Within WC, a thin film exposing the (001) face of CaPd₂Sn (about 11 Å thick, orientation given in the ordered crystal's axes, with cadmium in place of the outermost calcium) is found to have a density of states within about 0.2 eV of the Fermi level of 0.493 states/eV per atom.

Within N12, a neutral interstitial N atom (Nᵢ) in Pt₃Ag (P6̄m2, hexagonal) (platinum-rich, 36 atoms/cell) (remark: doubtful: it includes the strain energy of another functional's geometry) is found to have a formation energy of 2.83 eV.

tetragonal ZrO₂ was studied in GGA-PBEsol, where its elastic constant C44 equals 31.89 GPa, its Poisson's ratio (Hill average) equals 0.326, its longitudinal speed of sound in a polycrystal equals 6.852 km/s, its transverse speed of sound in a polycrystal equals 3.482 km/s and its elastic Debye temperature equals 521.0 K. In the lab, ZrO2 (P42/nmc) shows a Poisson's ratio of 0.31 (tetragonal, TZP ceramic). In the lab, ZrO2 (phase not stated) shows a longitudinal speed of sound of 7020 m/s (ceramic, sample density 5.70 g/cm3) and a transverse speed of sound of 3660 m/s, or 3.66 km/s (ceramic, sample density 5.70 g/cm3).

The (112̄0) surface of FeCoPtNi (R3m, rhombohedral) (film thickness 7.8 Å) was studied in HSE (remark: doubtful: the k-mesh, or the interpolation on it, may be too coarse), where its work function equals 4.48 eV.